## scandium germanide Sc$_{2}$Ge (#129)
DFT (r2SCAN) results
reflectivity at 450 nm: 51 %
reflectivity at 550 nm: 52 %
reflectivity at 633 nm: 51 %
reflectivity at 650 nm: 50 %

## NbAg2Au8 (C2/m)
DFT (r2SCAN) results
reflectivity at 450 nm: 66 %
reflectivity at 550 nm: 68 %
reflectivity at 633 nm: 63 %
reflectivity at 650 nm: 63 %

## trigonal Mn$_{2}$Sb$_{2}$O$_{7}$
hybrid DFT (HSE06) results
calculated band-gap energy: 1.9 eV

## intermetallic Mn$_{2}$MoAl (#225)
DFT (r2SCAN) results
mean atoms-in-molecules (AIM) charge on Mn: -0.09 e
mean atoms-in-molecules (AIM) charge on Mo: -0.35 e
mean atoms-in-molecules (AIM) charge on Al: 0.53 e